| formula | case | theory | remark | result |
|---|---|---|---|---|
| otherwise H-terminated Si(001)-(2×1) | reaction SiHCl3(g) → SiHCl2* + Cl* (dissociative adsorption) at the two atoms of one dimer (bare Si and bare Si), surface supercell of 2.36 nm² | r²SCAN+rVV10 | this method missed its lab check on barriers | activation barrier (from the adsorbed state) 0.18 eV; transition-state energy (relative to the separated reactants) -0.18 eV; reverse barrier 2.24 eV; overall barrier (largest rise from any state to a later one) 0.18 eV |
| amorphous SiO₂ with a methylated surface, used as a model of SiOCH, having 2.8 Si-CH₃ and 1.4 OH per square nanometer | reaction O-H* + SiMe(NMe2)3 → O-SiMe(NMe2)2* + HNMe2 (SiMe(NMe2)3 = tris(dimethylamino)(methyl)silane), supercell area of 1.45 nm² | HSE06-D3(BJ)//r²SCAN+rVV10 | r2SCAN+rVV10 missed its lab check on barriers; one patch of a glass that a learned potential made; the slab may have a lower form | activation barrier (from the adsorbed state) 0.65 eV; transition-state energy (relative to the separated reactants) -0.30 eV |